DFT results

[HSE06+D3(BJ)] GaIn₂AlP₃As (Cm, No. 8): computed VBM–CBM gap = 1.50 eV
[DFT (LDA)] ZrHfO₃Te (Pmm2, No. 25), two-dimensional structure, 2 layers: computed VBM–CBM gap = 0.88 eV